Simulation summary

According to PBEsol, CaMgSi₂Al in I-4m2, #119 (fixed CaMgGa₂Al cell) has a phonon contribution to the basal-plane electrical resistivity at 300 K of 42.75 μΩ·cm, a ρ_ph(300 K) along c of 14.47 μΩ·cm, an electron-phonon interaction constant lambda of 0.559 and an electronic mean free path ℓ at 300 K of 6.161 nm.

At the PBEsol level, stannite CuZn₂InS₄ in I-42m, #121 (ε_[110] = +1.6%, uniaxial) shows a strain energy E_s of 1.304 meV per atom and a σ (uniaxial, tension positive) of 1.311 GPa.

At the r²SCAN level, Pb6STe5 in P-3m1 shows a lattice constant a of 4.554 Å, a c lattice constant of 22.29 Å, a volumetric mass density of 7.936 g cm⁻³ and a mean nearest-neighbour (NN) spacing of 3.203 Å.

According to r²SCAN, Ag₂Cu₂TiS₄ in I-42m, #121 has an electron effective mass m* of 1.19 m_0.

According to r²SCAN, In₂AlN₃ in P3m1, #156 (ε_[0001] = -1.5%, uniaxial) has an average volume per atom of 14 Å³/atom.

At the HSE06 level, KLa₂FeO₆ in R-3, #148 shows a magnetization M of 0.3 Bohr magnetons per atom.

At the SevenNet-0 (machine-learned potential) level, GdGa3O6 in C2/m shows a bulk modulus B of 120 GPa.

According to r²SCAN, Hf₂GaC in R-3m, #166 (ε_[11-20] = +0.75%, uniaxial) has a c lattice constant of 20.74 Å, a volumetric mass density of 11.25 g cm⁻³, a mean nearest-neighbour (NN) spacing of 2.427 Å, a shortest Hf nearest-neighbour distance of 2.266 Å, a longest center-to-vertex distance in the Hf coordination polyhedron of 2.275 Å and a ⟨ε_⊥⟩ of -0.165 %.